According to r²SCAN, Ce2Rh3Be (R-3m) has a Fermi-level DOS projected onto Ce 5d orbitals (per eV per Ce atom) of 0.42, a Fermi-level DOS projected onto Ce 4f orbitals (per eV per Ce atom) of 1.24 and a Fermi-level DOS projected onto Rh 4d orbitals (per eV per Rh atom) of 0.17.

According to r²SCAN, Ca2NiRuGe2 (P-4m2) has a Fermi-level DOS projected onto Ca 3d orbitals (per eV per Ca atom) of 0.52, a Fermi-level DOS projected onto Ni 3d orbitals (per eV per Ni atom) of 0.39, a Fermi-level DOS projected onto Ru 4d orbitals (per eV per Ru atom) of 0.78, a Fermi-level DOS projected onto Ge 4s orbitals (per eV per Ge atom) of 0.033 and a Fermi-level DOS projected onto Ge 4p orbitals (per eV per Ge atom) of 0.35.

According to r²SCAN, CaPt2GeSi (P4/nmm) has a Fermi-level DOS projected onto Ca 3d orbitals (per eV per Ca atom) of 0.32, a Fermi-level DOS projected onto Pt 5d orbitals (per eV per Pt atom) of 0.40, a Fermi-level DOS projected onto Ge 4s orbitals (per eV per Ge atom) of 0.031, a Fermi-level DOS projected onto Ge 4p orbitals (per eV per Ge atom) of 0.49 and a Fermi-level DOS projected onto Si 3p orbitals (per eV per Si atom) of 0.29.

According to r²SCAN, LaY5In6 (Immm) has a Fermi-level DOS projected onto La 5d orbitals (per eV per La atom) of 0.72, a Fermi-level DOS projected onto La 4f orbitals (per eV per La atom) of 0.10, a Fermi-level DOS projected onto Y 4d orbitals (per eV per Y atom) of 0.59, a Fermi-level DOS projected onto In 5s orbitals (per eV per In atom) of 0.051 and a Fermi-level DOS projected onto In 5p orbitals (per eV per In atom) of 0.20.

At the r²SCAN level, SrPt3Al9 (R32) shows a Fermi-level DOS projected onto Sr 4d orbitals (per eV per Sr atom) of 0.44, a Fermi-level DOS projected onto Pt 5d orbitals (per eV per Pt atom) of 0.10 and a Fermi-level DOS projected onto Al 3p orbitals (per eV per Al atom) of 0.19.

According to r²SCAN, SrAu3Al4 (P4/mmm) has a Fermi-level DOS projected onto Sr 4d orbitals (per eV per Sr atom) of 0.46, a Fermi-level DOS projected onto Au 5d orbitals (per eV per Au atom) of 0.080 and a Fermi-level DOS projected onto Al 3p orbitals (per eV per Al atom) of 0.38.

At the r²SCAN level, SrLa8Ir4 (C2/m) shows a Fermi-level DOS projected onto Sr 4d orbitals (per eV per Sr atom) of 0.87, a Fermi-level DOS projected onto La 5d orbitals (per eV per La atom) of 0.81, a Fermi-level DOS projected onto La 4f orbitals (per eV per La atom) of 0.071 and a Fermi-level DOS projected onto Ir 5d orbitals (per eV per Ir atom) of 0.10.

According to r²SCAN, LaRuGeF (P4/nmm) has a Fermi-level DOS projected onto La 5d orbitals (per eV per La atom) of 0.26, a Fermi-level DOS projected onto La 4f orbitals (per eV per La atom) of 0.067, a Fermi-level DOS projected onto Ru 4d orbitals (per eV per Ru atom) of 0.45, a Fermi-level DOS projected onto Ge 4s orbitals (per eV per Ge atom) of 0.037, a Fermi-level DOS projected onto Ge 4p orbitals (per eV per Ge atom) of 0.23 and a Fermi-level DOS projected onto F 2p orbitals (per eV per F atom) of 0.020.

According to r²SCAN, La4YSc (Cmmm) has a Fermi-level DOS projected onto La 5d orbitals (per eV per La atom) of 0.98, a Fermi-level DOS projected onto La 4f orbitals (per eV per La atom) of 0.11, a Fermi-level DOS projected onto Y 4d orbitals (per eV per Y atom) of 0.84 and a Fermi-level DOS projected onto Sc 3d orbitals (per eV per Sc atom) of 0.89.

At the r²SCAN level, SrCaF5 (P4/mmm) shows a Fermi-level DOS projected onto Sr 4d orbitals (per eV per Sr atom) of 0.003, a Fermi-level DOS projected onto Ca 3d orbitals (per eV per Ca atom) of 0.003 and a Fermi-level DOS projected onto F 2p orbitals (per eV per F atom) of 0.17.

According to r²SCAN, Ba2TiIrO6 (Fm-3m) has a Fermi-level DOS projected onto Ba 5d orbitals (per eV per Ba atom) of 0.043, a Fermi-level DOS projected onto Ti 3d orbitals (per eV per Ti atom) of 0.057, a Fermi-level DOS projected onto Ir 5d orbitals (per eV per Ir atom) of 1.66 and a Fermi-level DOS projected onto O 2p orbitals (per eV per O atom) of 0.22.

At the r²SCAN level, La5Ru2Ag (I4/mcm) shows a Fermi-level DOS projected onto La 5d orbitals (per eV per La atom) of 0.84, a Fermi-level DOS projected onto La 4f orbitals (per eV per La atom) of 0.083, a Fermi-level DOS projected onto Ru 4d orbitals (per eV per Ru atom) of 0.23 and a Fermi-level DOS projected onto Ag 4d orbitals (per eV per Ag atom) of 0.032.

At the r²SCAN level, TiTaMn2 (P4/mmm) shows a Fermi-level DOS projected onto Ti 3d orbitals (per eV per Ti atom) of 0.28, a Fermi-level DOS projected onto Ta 5d orbitals (per eV per Ta atom) of 0.19 and a Fermi-level DOS projected onto Mn 3d orbitals (per eV per Mn atom) of 0.61.

According to r²SCAN+rVV10, Sb (I41/amd) has a Fermi-level DOS projected onto Sb 5s orbitals (per eV per Sb atom) of 0.061 and a Fermi-level DOS projected onto Sb 5p orbitals (per eV per Sb atom) of 0.43.

According to r²SCAN, VMoCr2 (F-43m) has a Fermi-level DOS projected onto V 3d orbitals (per eV per V atom) of 1.07, a Fermi-level DOS projected onto Mo 4d orbitals (per eV per Mo atom) of 0.56 and a Fermi-level DOS projected onto Cr 3d orbitals (per eV per Cr atom) of 0.75.

At the r²SCAN level, Ti2VPdN (P4/mmm) shows a Fermi-level DOS projected onto Ti 3d orbitals (per eV per Ti atom) of 0.49, a Fermi-level DOS projected onto V 3d orbitals (per eV per V atom) of 0.26, a Fermi-level DOS projected onto Pd 4d orbitals (per eV per Pd atom) of 0.15 and a Fermi-level DOS projected onto N 2p orbitals (per eV per N atom) of 0.013.

According to r²SCAN+U, GdNi2O4 (Fd-3m) has a Fermi-level DOS projected onto Gd 5d orbitals (per eV per Gd atom) of 0.065, a Fermi-level DOS projected onto Gd 4f orbitals (per eV per Gd atom) of 0.043, a Fermi-level DOS projected onto Ni 3d orbitals (per eV per Ni atom) of 0.47 and a Fermi-level DOS projected onto O 2p orbitals (per eV per O atom) of 0.63.

At the r²SCAN+U level, BaYCoMnO5 (Cm) shows a Fermi-level DOS projected onto Ba 5d orbitals (per eV per Ba atom) of 0.003, a Fermi-level DOS projected onto Y 4d orbitals (per eV per Y atom) of 0.009, a Fermi-level DOS projected onto Co 3d orbitals (per eV per Co atom) of 0.12, a Fermi-level DOS projected onto Mn 3d orbitals (per eV per Mn atom) of 0.37 and a Fermi-level DOS projected onto O 2p orbitals (per eV per O atom) of 0.078.

According to r²SCAN, La10Au3As8O10 (I4/m) has a Fermi-level DOS projected onto La 5d orbitals (per eV per La atom) of 0.015, a Fermi-level DOS projected onto La 4f orbitals (per eV per La atom) of 0.006, a Fermi-level DOS projected onto Au 5d orbitals (per eV per Au atom) of 0.075, a Fermi-level DOS projected onto As 4s orbitals (per eV per As atom) of 0.017, a Fermi-level DOS projected onto As 4p orbitals (per eV per As atom) of 0.12 and a Fermi-level DOS projected onto O 2p orbitals (per eV per O atom) of 0.002.

At the r²SCAN+rVV10 level, La7As5Te (Cmcm) shows a Fermi-level DOS projected onto La 5d orbitals (per eV per La atom) of 0.74, a Fermi-level DOS projected onto La 4f orbitals (per eV per La atom) of 0.071, a Fermi-level DOS projected onto As 4s orbitals (per eV per As atom) of 0.002, a Fermi-level DOS projected onto As 4p orbitals (per eV per As atom) of 0.063, a Fermi-level DOS projected onto Te 5s orbitals (per eV per Te atom) of 0.008 and a Fermi-level DOS projected onto Te 5p orbitals (per eV per Te atom) of 0.053.

According to r²SCAN, BaCaPt2Sn4 (Amm2) has a Fermi-level DOS projected onto Ba 5d orbitals (per eV per Ba atom) of 0.33, a Fermi-level DOS projected onto Ca 3d orbitals (per eV per Ca atom) of 0.23, a Fermi-level DOS projected onto Pt 5d orbitals (per eV per Pt atom) of 0.19, a Fermi-level DOS projected onto Sn 5s orbitals (per eV per Sn atom) of 0.056 and a Fermi-level DOS projected onto Sn 5p orbitals (per eV per Sn atom) of 0.33.

According to r²SCAN, CaMg2Au2 (I4/mmm) has a Fermi-level DOS projected onto Ca 3d orbitals (per eV per Ca atom) of 0.48 and a Fermi-level DOS projected onto Au 5d orbitals (per eV per Au atom) of 0.044.

According to r²SCAN, HfZr14Nb (Amm2) has a Fermi-level DOS projected onto Hf 5d orbitals (per eV per Hf atom) of 0.77, a Fermi-level DOS projected onto Zr 4d orbitals (per eV per Zr atom) of 0.89 and a Fermi-level DOS projected onto Nb 4d orbitals (per eV per Nb atom) of 1.31.

At the r²SCAN level, Hf2Rh5AlB2 (P4/mbm) shows a Fermi-level DOS projected onto Hf 5d orbitals (per eV per Hf atom) of 0.62, a Fermi-level DOS projected onto Rh 4d orbitals (per eV per Rh atom) of 0.38, a Fermi-level DOS projected onto Al 3p orbitals (per eV per Al atom) of 0.14 and a Fermi-level DOS projected onto B 2p orbitals (per eV per B atom) of 0.15.